Simulation summary

As substituting for S (site 2 of 2) in Sc3InS6 (R3) (16.7% As) was studied in rev-vdW-DF2 (remark: doubtful: the moment doesn't fit the electron count, so bands are partly filled on this k-mesh), where its calculated energy gap between occupied and unoccupied states equals 0.000 eV.
Within HISS, ordered PdSe0.5Te0.75S0.75 (P1, #1) is found to have a calculated bandgap energy of 0.0 eV.